Calculated properties

crystal, system, theory, average Ti–O(phosphoryl) bond length [Å], average titanium–hydroxide bond distance [Å], average titanium–water bond length [Å], number of hydrogen bonds donated to outer-sphere water molecules, number of solute–outer water hydrogen bonds with the solute as acceptor
[Ti(HPO4)(OH)3(H2O)2]⁻(aq), "octahedral, singlet, ligand bound by 1 phosphoryl O, protonated at phosphoryl O; ligand, in any protonation state: phosphate", B3LYP-D4/C-PCM with 12 explicit outer waters, 1.942, 1.857, 2.269, 5, 9
[Ti(C2H7O7P2)(OH)(H2O)3]2+ in water, "octahedral, singlet, ligand bound by 2 phosphoryl O, protonated at alcohol O and phosphoryl O ×3; ligand, in any protonation state: 1-hydroxyethane-1,1-diphosphonate", B3LYP-D4/C-PCM with 12 explicit outer waters, 1.969, 1.737, 2.075, 10, 3